Computed values

In3GaBi4S4 in P1
functional: MACE-MPA-0 (machine-learned potential)
remark: doubtful: it includes the strain energy of another functional's geometry
mixing energy relative to InBiS and GaBiS in the C2/m structure: 0.949 meV atom⁻¹